Relaxed structures from a DFT study of interstitial C near the interface of nitrided SiO2 on the polar faces of 4H-SiC

They can include metastable forms and reference structures, such as a clean host or a free molecule. Learned potentials proposed many of the starting structures, and made any amorphous part.

A periodic cell (C84H3N13O62Si122, charge -2), relaxed in r2SCAN:
284
Lattice="11.0972 0 0 -0.4268 11.089 0 -0.4669 -0.38 26.8402" pbc="T T T"
C 8.004 0.718 0.541
C 2.045 2.076 0.714
C 6.354 6.527 0.745
C 3.299 7.299 0.686
C 0.218 7.962 0.682
C 10.148 2.953 0.799
N 5.023 1.392 0.921
C 1.232 5.072 0.863
N 8.393 8.799 0.883
N 5.424 9.58 0.861
N 2.467 10.264 0.939
N 10.561 10.984 0.896
N 7.113 3.621 0.97
N 4.212 4.298 0.97
N 9.267 5.835 1.001
Si 9.747 1.149 1.312
Si 5.043 7.865 1.274
Si 2.009 8.564 1.328
Si 10.063 9.303 1.302
Si 7.122 10.022 1.255
Si 1.595 0.339 1.363
Si 6.7 1.916 1.354
Si 3.776 2.603 1.366
Si 0.782 3.347 1.43
Si 8.795 4.148 1.436
Si 5.861 4.79 1.438
Si 2.961 5.528 1.428
Si 8.065 7.087 1.4
Si 4.157 10.772 1.363
Si -0.141 6.262 1.466
C 1.597 0.393 3.248
C 9.705 1.147 3.212
C 6.731 1.869 3.241
C 5.013 7.784 3.188
C 2.009 8.509 3.222
C 10.144 9.253 3.21
C 7.15 10.043 3.18
C 4.161 10.746 3.244
C 3.732 2.604 3.256
C 0.766 3.347 3.293
C 8.853 4.1 3.298
C 5.877 4.84 3.3
C 2.901 5.576 3.291
C -0.1 6.3 3.314
C 8 7.068 3.272
Si 6.297 0.151 3.879
Si 3.306 0.882 3.895
Si 0.321 1.618 3.893
Si 8.43 2.365 3.895
Si 5.445 3.101 3.902
Si 2.473 3.841 3.919
Si 10.569 4.574 3.93
Si 7.579 5.34 3.925
Si 4.602 6.075 3.906
Si 1.61 6.799 3.91
Si 9.711 7.551 3.91
Si 6.72 8.31 3.857
Si 3.729 9.017 3.861
Si 0.742 9.754 3.877
Si 8.858 10.502 3.853
C 6.297 0.147 5.772
C 3.31 0.884 5.782
C 0.324 1.621 5.78
C 8.438 2.362 5.781
C 5.452 3.103 5.784
C 2.469 3.845 5.796
C 10.574 4.58 5.804
C 7.585 5.333 5.8
C 4.601 6.074 5.786
C 1.609 6.804 5.794
C 9.714 7.549 5.792
C 6.72 8.294 5.758
C 3.732 9.013 5.76
C 0.749 9.753 5.77
C 8.861 10.497 5.756
Si 1.604 0.387 6.414
Si 9.717 1.127 6.413
Si 6.731 1.869 6.413
Si 3.745 2.608 6.421
Si 0.76 3.347 6.427
Si 8.863 4.091 6.421
Si 5.876 4.835 6.418
Si 2.895 5.575 6.424
Si -0.101 6.314 6.424
Si 8.004 7.062 6.42
Si 5.019 7.796 6.412
Si 2.028 8.528 6.424
Si 10.142 9.272 6.419
Si 7.152 10.01 6.407
Si 4.161 10.736 6.41
C 1.608 0.386 8.291
C 9.723 1.127 8.29
C 6.734 1.871 8.286
C 3.751 2.608 8.291
C 0.765 3.349 8.299
C 8.864 4.093 8.29
C 5.876 4.833 8.289
C 2.897 5.575 8.293
C -0.102 6.315 8.295
C 8.009 7.059 8.301
C 5.022 7.792 8.288
C 2.026 8.53 8.309
C 10.147 9.275 8.305
C 7.155 10.008 8.291
C 4.16 10.731 8.293
Si 8.016 0.644 8.938
Si 5.028 1.366 8.929
Si 2.048 2.101 8.936
Si 10.145 2.857 8.924
Si 7.156 3.6 8.927
Si 4.173 4.337 8.938
Si 1.187 5.091 8.932
Si 9.294 5.817 8.94
Si 6.298 6.559 8.936
Si 3.315 7.302 8.947
Si 8.44 8.787 8.944
Si 5.446 9.509 8.943
Si -0.088 -0.092 8.959
Si 0.317 8.032 8.962
Si 2.451 10.252 8.967
C 8.025 0.648 10.82
C 5.032 1.356 10.793
C 2.061 2.091 10.803
C 10.155 2.864 10.787
C 7.159 3.6 10.801
C 4.183 4.337 10.814
C 1.193 5.102 10.795
C 9.293 5.815 10.825
C 6.303 6.558 10.819
C 3.313 7.302 10.819
C 8.445 8.795 10.828
C 5.446 9.5 10.833
C -0.081 -0.085 10.858
C 0.304 8.026 10.859
C 2.441 10.25 10.871
Si 6.723 1.876 11.427
Si 0.802 3.359 11.376
Si 8.872 4.08 11.438
Si 8.016 7.063 11.435
Si 9.74 1.159 11.469
Si 3.758 2.608 11.453
Si 5.885 4.828 11.455
Si 2.898 5.56 11.473
Si -0.1 6.282 11.511
Si 5.013 7.768 11.48
Si 2.014 8.505 11.488
Si 10.15 9.291 11.501
Si 7.151 10.017 11.455
Si 4.164 10.735 11.466
Si 1.607 0.415 11.562
C 0.84 3.379 13.149
C 9.738 1.184 13.346
C 6.719 1.879 13.287
C 3.804 2.586 13.282
C 8.858 4.072 13.318
C 5.915 4.839 13.35
C 2.923 5.566 13.315
C 8.021 7.077 13.288
C 7.142 10.027 13.334
C -0.124 6.259 13.441
C 5.013 7.75 13.386
C 1.99 8.479 13.353
C 10.14 9.32 13.407
C 4.149 10.708 13.355
C 1.595 0.431 13.568
Si 6.269 0.164 13.931
Si 8.413 2.371 13.922
Si 7.636 5.354 13.902
Si 3.696 8.967 13.937
Si 3.356 0.921 13.999
Si 5.463 3.121 13.95
Si 2.506 3.817 14.046
Si 10.615 4.411 13.954
Si 4.586 5.998 14.011
Si 1.62 6.684 14.05
Si 9.7 7.585 13.977
Si 6.726 8.286 13.956
Si 8.833 10.566 13.963
Si 0.306 1.869 14.078
Si 0.76 9.719 14.118
H 6.727 8.29 15.434
C -0.039 3.311 15.462
O 7.802 5.517 15.52
O 3.496 8.83 15.55
O 3.652 0.978 15.626
O 8.337 2.203 15.558
O 8.567 10.753 15.598
N 6.304 0.401 15.676
N 5.408 3.107 15.722
O 4.617 5.721 15.656
N 9.491 7.76 15.678
N 1.67 6.647 15.787
N 0.795 9.308 15.841
Si 7.919 0.76 16.18
Si 5.072 1.477 16.263
Si 2.154 8.235 16.302
C 0.81 3.85 16.374
Si 8.817 6.382 16.459
Si 4.962 4.49 16.678
Si -0.491 8.557 16.738
H 1.498 3.198 16.903
O 10.025 5.446 16.908
Si 0.604 5.705 17.04
O 0.205 7.399 17.618
O 6.031 5.145 17.739
O 7.943 6.981 17.666
O 7.901 0.849 17.766
O 3.871 3.895 17.784
O 2.722 8.275 17.814
O 4.919 1.512 17.887
O 9.933 9.476 17.903
Si 6.725 6.375 18.511
Si 3.95 2.553 18.69
O 1.124 5.435 18.652
O 5.716 7.615 18.787
O 0.147 0.629 18.896
O 2.477 1.905 18.874
Si 7.587 0.297 19.235
O 1.908 10.328 19.177
Si 9.987 10.351 19.234
Si 2.405 8.787 19.288
O 5.928 10.324 19.29
Si 1.661 0.676 19.483
O 8.485 10.615 19.701
Si 5.398 8.852 19.772
O 7.393 5.835 19.884
Si 0.63 6.317 19.917
O 1.366 7.788 20.031
O 7.432 1.626 20.147
O 10.081 6.215 20.065
O 3.817 8.872 20.087
O 4.537 2.743 20.189
O -0.427 9.777 20.634
Si 8.761 5.506 20.676
O 8.87 3.87 20.782
O 1.495 0.788 21.116
O 6.149 8.505 21.161
Si 7.889 2.683 21.288
O 1.115 5.666 21.363
Si 5.081 2.586 21.691
O 6.502 3.358 21.819
Si 0.217 10.678 21.828
O 5.41 1.057 22.154
O 8.545 6.069 22.18
O 7.643 10.424 22.161
O 8.614 1.865 22.499
Si 6.625 9.224 22.502
O 3.968 3.113 22.73
O 10.554 0.148 22.762
O 1.24 9.912 22.832
Si 1.266 5.796 22.944
Si 8.985 0.366 22.99
O 5.376 9.836 23.324
Si 7.729 6.581 23.448
O 2.335 6.921 23.423
O 7.364 8.142 23.402
O 1.817 4.389 23.514
Si 5.291 0.253 23.552
O 6.382 5.699 23.648
O -0.104 6.148 23.727
O 3.733 0.208 23.904
Si 3.167 3.675 24.003
Si 2.034 10.355 24.174
O 8.632 0.044 24.561
O 4.578 7.319 24.677
O 6.146 0.922 24.782
O 4.186 4.687 24.754
Si 5.288 5.864 24.812
O 8.624 6.508 24.778
Si 2.977 7.512 24.772
O 2.556 9.045 24.941
O 2.64 2.55 25.044
O 1.516 0.138 25.146
Si 10.123 6.062 25.082
O -0.047 2.164 25.209
O 8.282 2.395 25.352
Si 7.612 0.893 25.508
O 10.007 4.481 25.464
Si 1.433 1.666 25.68
Si 9.749 2.927 25.825
O 2.529 6.692 26.111
O -0.304 7.166 26.109
O 6.122 5.864 26.192
H 0.81 4.698 26.613

A periodic cell (C84H3N13O62Si122, charge -2), relaxed in r2SCAN:
284
Lattice="11.0972 0 0 -0.4268 11.089 0 -0.4669 -0.38 26.8402" pbc="T T T"
C 7.991 0.709 0.541
C 2.033 2.066 0.711
C 3.29 7.293 0.698
C 0.21 7.952 0.688
C 10.136 2.945 0.797
C 6.346 6.517 0.754
N 5.01 1.382 0.921
C 1.221 5.063 0.862
N 8.381 8.788 0.884
N 5.412 9.569 0.863
N 2.454 10.253 0.939
N 10.549 10.974 0.895
N 7.101 3.612 0.97
N 4.2 4.289 0.97
N 9.256 5.826 1.002
Si 9.735 1.139 1.312
Si 5.033 7.855 1.284
Si 1.998 8.554 1.338
Si 10.052 9.292 1.305
Si 7.11 10.011 1.258
Si 1.582 0.329 1.364
Si 6.686 1.907 1.357
Si 3.764 2.593 1.368
Si 0.77 3.337 1.431
Si 8.783 4.139 1.438
Si 5.848 4.78 1.442
Si 2.95 5.518 1.432
Si 8.055 7.078 1.408
Si 4.144 10.761 1.365
Si -0.153 6.253 1.47
C 1.584 0.383 3.247
C 9.691 1.137 3.211
C 6.717 1.859 3.241
C 5.001 7.773 3.194
C 1.997 8.499 3.228
C 10.132 9.241 3.211
C 7.137 10.031 3.18
C 4.148 10.736 3.245
C 3.718 2.594 3.257
C 0.752 3.337 3.292
C 8.839 4.09 3.298
C 5.863 4.83 3.302
C 2.888 5.565 3.293
C -0.112 6.288 3.316
C 7.989 7.057 3.277
Si 6.284 0.141 3.879
Si 3.293 0.873 3.897
Si 0.307 1.609 3.895
Si 8.416 2.356 3.897
Si 5.431 3.091 3.906
Si 2.459 3.831 3.923
Si 10.555 4.563 3.934
Si 7.565 5.328 3.931
Si 4.588 6.063 3.912
Si 1.597 6.787 3.916
Si 9.699 7.538 3.914
Si 6.708 8.298 3.862
Si 3.717 9.007 3.865
Si 0.729 9.744 3.881
Si 8.846 10.491 3.853
C 6.285 0.137 5.769
C 3.298 0.875 5.782
C 0.31 1.612 5.78
C 8.422 2.353 5.781
C 5.435 3.093 5.786
C 2.453 3.834 5.799
C 10.559 4.568 5.806
C 7.569 5.321 5.805
C 4.584 6.06 5.792
C 1.595 6.789 5.797
C 9.701 7.534 5.794
C 6.706 8.28 5.76
C 3.72 9.002 5.761
C 0.736 9.743 5.771
C 8.847 10.485 5.752
Si 1.592 0.379 6.415
Si 9.701 1.117 6.411
Si 6.715 1.86 6.415
Si 3.729 2.6 6.427
Si 0.744 3.337 6.433
Si 8.847 4.08 6.428
Si 5.86 4.822 6.428
Si 2.878 5.561 6.435
Si -0.115 6.299 6.434
Si 7.991 7.047 6.425
Si 5.004 7.782 6.416
Si 2.015 8.514 6.423
Si 10.128 9.259 6.417
Si 7.139 9.998 6.404
Si 4.15 10.727 6.407
C 1.597 0.379 8.288
C 9.705 1.116 8.284
C 6.715 1.862 8.285
C 3.732 2.602 8.297
C 0.746 3.34 8.303
C 8.847 4.082 8.295
C 5.859 4.82 8.3
C 2.877 5.558 8.306
C -0.115 6.299 8.305
C 7.995 7.042 8.306
C 5.006 7.775 8.292
C 2.014 8.512 8.302
C 10.131 9.259 8.296
C 7.139 9.992 8.283
C 4.149 10.723 8.285
Si -0.105 -0.106 8.941
Si 7.993 0.63 8.926
Si 5.006 1.361 8.929
Si 2.028 2.1 8.946
Si 10.128 2.846 8.931
Si 7.142 3.589 8.94
Si 6.285 6.545 8.945
Si 8.424 8.771 8.939
Si 5.43 9.494 8.935
Si 2.441 10.234 8.948
Si 4.156 4.328 8.96
Si 1.169 5.073 8.959
Si 9.281 5.802 8.955
Si 3.298 7.283 8.953
Si 0.305 8.018 8.96
C -0.097 -0.102 10.824
C 7.991 0.628 10.798
C 5.003 1.354 10.793
C 2.035 2.095 10.814
C 10.13 2.844 10.789
C 7.147 3.591 10.814
C 4.166 4.333 10.845
C 1.172 5.078 10.829
C 9.282 5.799 10.843
C 6.291 6.544 10.83
C 3.294 7.279 10.829
C 8.427 8.778 10.822
C 5.426 9.482 10.82
C 2.436 10.224 10.837
C 0.292 8.012 10.851
Si 9.707 1.129 11.433
Si 6.701 1.863 11.422
Si 0.754 3.34 11.445
Si 8.005 7.047 11.445
Si 7.126 9.999 11.44
Si 4.148 10.725 11.442
Si 1.606 0.386 11.499
Si 3.729 2.604 11.475
Si 8.871 4.061 11.47
Si 5.879 4.817 11.479
Si 2.871 5.547 11.515
Si -0.113 6.268 11.54
Si 4.995 7.752 11.478
Si 2 8.488 11.478
Si 10.135 9.28 11.474
C 0.769 3.306 13.229
C 9.697 1.121 13.283
C 6.695 1.862 13.277
C 3.767 2.593 13.312
C 8.868 4.044 13.348
C 8.015 7.064 13.306
C 7.105 9.999 13.316
C 4.137 10.702 13.322
C 1.624 0.365 13.422
C 5.918 4.834 13.387
C 2.884 5.552 13.374
C 4.993 7.734 13.388
C 1.984 8.466 13.357
C 10.125 9.317 13.375
C -0.132 6.263 13.46
Si 6.245 0.151 13.921
Si 8.406 2.339 13.9
Si 7.67 5.331 13.93
Si 3.696 8.976 13.905
Si 8.792 10.543 13.926
Si 3.339 0.906 13.964
Si 0.332 1.65 13.952
Si 5.443 3.109 13.959
Si 4.567 5.984 14.023
Si 9.706 7.595 13.957
Si 6.708 8.268 13.952
Si 0.752 9.736 14.036
Si 10.634 4.37 14.125
Si 1.587 6.699 14.077
Si 2.42 3.791 14.163
H 6.71 8.271 15.434
O 8.23 2.176 15.526
O 7.977 5.509 15.549
O 3.522 8.919 15.534
O 3.613 0.948 15.598
O 8.489 10.709 15.558
N 6.249 0.374 15.674
C 0.054 1.976 15.702
N 5.377 3.099 15.736
O 4.611 5.734 15.675
N 9.529 7.856 15.675
N 0.79 9.462 15.79
C -0.376 3.202 15.866
N 1.626 6.815 15.873
Si 7.874 0.732 16.161
Si 5.019 1.461 16.255
Si 2.16 8.45 16.279
Si 8.928 6.455 16.457
H 10.255 3.618 16.743
Si 4.978 4.5 16.683
Si -0.571 8.864 16.678
O 10.256 5.64 16.941
Si 0.606 6.341 17.202
O 6.095 5.176 17.697
O 8.056 6.974 17.697
O 0.117 7.82 17.739
O 7.874 0.849 17.751
O 3.916 3.955 17.833
O 2.658 8.451 17.814
O 9.813 9.789 17.806
O 4.85 1.508 17.883
Si 6.787 6.39 18.49
O 1.179 5.73 18.625
Si 3.969 2.602 18.717
O 5.794 7.651 18.754
O 0.171 0.78 18.965
O 2.48 2.043 18.995
Si 7.583 0.37 19.244
Si 9.977 10.521 19.225
Si 2.421 8.912 19.326
O 5.965 10.353 19.324
O 1.958 10.461 19.275
Si 1.671 0.8 19.57
Si 5.447 8.867 19.762
O 8.504 10.775 19.775
O 7.437 5.849 19.875
Si 0.675 6.434 20.018
O 7.408 1.723 20.122
O 10.133 6.258 20.116
O 1.408 7.899 20.107
O 3.864 8.896 20.058
O 4.619 2.787 20.194
O -0.415 9.842 20.574
Si 8.787 5.545 20.702
O 8.906 3.913 20.823
O 1.47 0.855 21.203
O 6.165 8.482 21.159
Si 7.909 2.72 21.302
O 1.182 5.699 21.386
Si 5.119 2.614 21.708
Si 0.206 10.688 21.828
O 6.537 3.389 21.875
O 5.436 1.079 22.156
O 8.545 6.133 22.187
O 7.593 10.436 22.166
O 8.642 1.86 22.476
Si 6.595 9.224 22.507
O 3.984 3.126 22.735
O 10.526 0.085 22.778
O 1.233 9.898 22.814
Si 8.966 0.355 22.988
Si 1.289 5.803 22.983
O 5.324 9.83 23.297
O 2.346 6.935 23.448
O 7.334 8.165 23.436
Si 5.276 0.259 23.54
O 1.83 4.388 23.523
Si 7.721 6.61 23.466
O 6.386 5.71 23.656
O -0.1 6.139 23.729
O 3.71 0.234 23.861
Si 3.18 3.67 24.014
Si 2.028 10.363 24.152
O 8.612 0.04 24.558
O 4.589 7.325 24.697
O 6.128 0.904 24.784
O 4.191 4.689 24.765
Si 5.293 5.866 24.825
O 8.63 6.528 24.784
Si 2.992 7.534 24.792
O 2.578 9.071 24.931
O 2.64 2.546 25.048
O 1.506 0.14 25.127
Si 10.121 6.058 25.088
O -0.054 2.167 25.206
O 8.269 2.387 25.348
Si 7.595 0.885 25.512
O 9.987 4.476 25.455
Si 1.425 1.662 25.678
Si 9.736 2.92 25.823
O 2.524 6.711 26.118
O -0.3 7.155 26.113
O 6.128 5.859 26.201
H 0.8 4.689 26.613

A periodic cell (C84H3N13O62Si122, charge -2), relaxed in r2SCAN:
284
Lattice="11.0972 0 0 -0.4268 11.089 0 -0.4669 -0.38 26.8402" pbc="T T T"
C 7.988 0.703 0.55
C 2.03 2.06 0.716
C 6.339 6.512 0.748
C 3.286 7.283 0.682
C 0.207 7.942 0.67
C 10.132 2.939 0.801
N 5.006 1.379 0.928
C 1.216 5.056 0.867
N 8.374 8.785 0.887
N 5.405 9.566 0.867
N 2.45 10.25 0.942
N 10.544 10.97 0.9
N 7.095 3.608 0.974
N 4.194 4.283 0.975
N 9.248 5.82 1.004
Si 9.73 1.135 1.318
Si 5.026 7.85 1.279
Si 1.993 8.548 1.325
Si 10.046 9.286 1.298
Si 7.104 10.007 1.262
Si 1.578 0.325 1.369
Si 6.682 1.903 1.36
Si 3.758 2.589 1.373
Si 0.765 3.331 1.435
Si 8.778 4.134 1.439
Si 5.842 4.776 1.442
Si 2.944 5.514 1.432
Si 8.047 7.073 1.406
Si 4.139 10.758 1.369
Si -0.16 6.247 1.464
C 9.684 1.136 3.218
C 6.71 1.858 3.247
C 4.992 7.772 3.194
C 1.99 8.496 3.223
C 10.126 9.239 3.21
C 7.129 10.03 3.186
C 1.577 0.381 3.253
C 3.711 2.592 3.264
C 0.745 3.334 3.298
C 8.832 4.088 3.302
C 5.855 4.828 3.306
C 2.881 5.563 3.296
C -0.12 6.288 3.314
C 7.979 7.056 3.278
C 4.141 10.735 3.251
Si 6.276 0.141 3.886
Si 3.285 0.871 3.904
Si 0.3 1.607 3.901
Si 8.407 2.354 3.902
Si 5.423 3.089 3.913
Si 2.451 3.829 3.928
Si 10.547 4.562 3.935
Si 7.557 5.327 3.932
Si 4.581 6.063 3.914
Si 1.589 6.787 3.914
Si 9.69 7.538 3.913
Si 6.698 8.298 3.865
Si 3.709 9.006 3.866
Si 0.723 9.741 3.882
Si 8.838 10.49 3.856
C 6.275 0.141 5.779
C 3.287 0.875 5.792
C 0.299 1.612 5.788
C 8.411 2.355 5.789
C 5.425 3.093 5.797
C 2.442 3.836 5.806
C 10.549 4.571 5.81
C 7.558 5.324 5.808
C 4.575 6.064 5.796
C 1.585 6.794 5.798
C 9.69 7.539 5.795
C 6.694 8.285 5.767
C 3.71 9.006 5.766
C 0.728 9.744 5.776
C 8.836 10.488 5.758
Si 1.58 0.38 6.425
Si 9.69 1.119 6.418
Si 6.705 1.862 6.429
Si 3.717 2.599 6.437
Si 0.732 3.338 6.438
Si 8.836 4.084 6.43
Si 5.849 4.825 6.432
Si 2.868 5.565 6.434
Si -0.126 6.305 6.431
Si 7.978 7.052 6.426
Si 4.992 7.787 6.423
Si 2.008 8.517 6.429
Si 10.117 9.264 6.42
Si 7.127 10.004 6.414
Si 4.141 10.731 6.418
C 1.582 0.383 8.303
C 9.691 1.122 8.294
C 6.706 1.867 8.306
C 3.715 2.602 8.311
C 0.73 3.343 8.312
C 8.832 4.09 8.298
C 5.844 4.824 8.307
C 2.864 5.564 8.305
C -0.129 6.31 8.302
C 7.979 7.051 8.306
C 4.989 7.784 8.303
C 2.007 8.519 8.313
C 10.117 9.27 8.299
C 7.126 10.004 8.298
C 4.141 10.731 8.301
Si 4.996 1.369 8.948
Si 10.106 2.852 8.934
Si 1.155 5.083 8.946
Si 6.266 6.552 8.947
Si 8.411 8.781 8.944
Si -0.121 -0.097 8.958
Si 7.989 0.638 8.955
Si 2.008 2.102 8.964
Si 7.13 3.598 8.95
Si 4.136 4.33 8.958
Si 9.265 5.813 8.95
Si 3.284 7.281 8.968
Si 0.292 8.034 8.956
Si 5.42 9.501 8.956
Si 2.433 10.244 8.961
C -0.116 -0.089 10.844
C 7.997 0.646 10.841
C 4.998 1.368 10.822
C 2.003 2.103 10.848
C 10.097 2.86 10.794
C 7.133 3.607 10.83
C 4.136 4.327 10.838
C 1.151 5.096 10.812
C 9.266 5.818 10.833
C 6.265 6.55 10.825
C 0.282 8.041 10.841
C 8.411 8.791 10.821
C 5.416 9.491 10.845
C 2.434 10.238 10.847
C 3.277 7.266 10.861
Si 0.699 3.373 11.411
Si 7.979 7.063 11.432
Si 1.586 0.373 11.533
Si 9.721 1.154 11.499
Si 6.703 1.881 11.456
Si 3.717 2.6 11.48
Si 8.85 4.092 11.483
Si 5.842 4.825 11.47
Si 2.846 5.527 11.524
Si -0.126 6.312 11.502
Si 4.982 7.756 11.504
Si 1.99 8.508 11.482
Si 10.113 9.29 11.487
Si 7.123 10.01 11.469
Si 4.142 10.738 11.48
C 0.644 3.425 13.2
C 6.71 1.893 13.315
C 3.743 2.604 13.334
C 7.973 7.076 13.27
C 1.986 8.485 13.345
C 7.119 10.019 13.346
C 1.592 0.337 13.441
C 9.749 1.181 13.384
C 8.839 4.109 13.38
C 5.854 4.835 13.353
C 2.834 5.474 13.432
C -0.135 6.346 13.39
C 4.966 7.732 13.415
C 10.092 9.317 13.382
C 4.137 10.74 13.351
Si 6.263 0.167 13.945
Si 8.432 2.384 13.947
Si 7.566 5.366 13.9
Si 3.691 9.015 13.917
Si 5.431 3.121 13.969
Si 2.291 3.632 14.048
Si 1.597 6.734 14.026
Si 9.643 7.596 13.967
Si 6.697 8.276 13.976
Si 8.817 10.566 13.962
Si 3.274 0.935 14.055
Si 0.481 1.78 14.072
Si 10.55 4.625 14.102
Si 4.531 5.965 14.054
Si 0.707 9.704 14.055
C 1.571 2.539 15.357
O 7.641 5.555 15.5
H 6.695 8.286 15.452
O 3.493 8.997 15.54
O 3.742 0.855 15.645
O 8.405 2.2 15.584
O 8.597 10.731 15.607
N 6.359 0.396 15.691
N 5.386 3.082 15.738
O 4.562 5.66 15.694
N 9.403 7.73 15.654
N 1.774 6.79 15.777
N 0.707 9.342 15.803
C 10.526 5.087 15.953
Si 7.97 0.753 16.193
Si 2.149 8.418 16.242
Si 5.113 1.437 16.286
H 1.881 2.215 16.337
Si 8.93 6.106 16.388
Si 5.02 4.47 16.718
Si 10.46 8.59 16.67
Si 0.696 6.014 16.923
O 9.547 4.671 17.026
O -0.016 7.377 17.575
O 8.168 6.812 17.669
O 7.948 0.836 17.781
O 3.912 3.886 17.815
O 6.09 5.127 17.753
O 2.582 8.413 17.78
O 4.952 1.494 17.912
O 9.885 9.498 17.896
O 1.166 5.503 18.481
Si 6.884 6.334 18.472
Si 3.998 2.546 18.721
O 5.918 7.629 18.702
O 0.244 0.584 18.858
O 2.522 1.918 18.94
Si 10.021 10.359 19.229
Si 7.628 0.304 19.254
Si 2.441 8.799 19.313
O 5.993 10.302 19.306
O 2.04 10.365 19.389
Si 1.705 0.693 19.554
Si 5.498 8.797 19.724
O 8.552 10.689 19.756
O 7.44 5.795 19.899
Si 0.68 6.273 19.857
O 1.387 7.758 19.979
O 3.908 8.729 19.99
O 10.148 6.134 20.05
O 7.433 1.63 20.161
O 4.601 2.75 20.21
O -0.384 9.76 20.616
Si 8.81 5.464 20.677
O 8.919 3.834 20.826
O 6.185 8.446 21.145
O 1.42 0.84 21.167
Si 7.925 2.655 21.317
O 1.197 5.624 21.299
Si 5.127 2.56 21.714
Si 0.216 10.657 21.837
O 6.548 3.326 21.878
O 5.432 1.018 22.149
O 8.585 6.064 22.171
O 7.618 10.395 22.172
O 8.656 1.815 22.509
Si 6.615 9.179 22.494
O 10.543 0.039 22.802
O 4.006 3.066 22.753
O 1.274 9.898 22.811
Si 1.299 5.759 22.897
Si 8.982 0.309 23.009
O 5.35 9.786 23.299
Si 7.75 6.556 23.436
O 2.346 6.895 23.402
O 7.358 8.111 23.407
Si 5.296 0.212 23.543
O 1.851 4.355 23.469
O 6.407 5.668 23.653
O -0.074 6.094 23.692
O 3.741 0.191 23.907
Si 3.186 3.645 24.003
Si 2.044 10.335 24.169
O 8.627 0.002 24.581
O 4.583 7.292 24.658
O 6.148 0.874 24.777
O 4.198 4.664 24.755
Si 5.301 5.842 24.807
O 8.656 6.492 24.759
Si 2.982 7.484 24.758
O 2.557 9.017 24.93
O 1.521 0.118 25.14
O 2.631 2.538 25.051
Si 10.151 6.034 25.054
O -0.057 2.133 25.212
O 8.275 2.366 25.351
Si 7.607 0.863 25.515
O 10.011 4.456 25.455
Si 1.427 1.644 25.68
Si 9.741 2.904 25.822
O 2.536 6.67 26.104
O -0.29 7.137 26.095
O 6.122 5.857 26.196
H 0.796 4.679 26.618
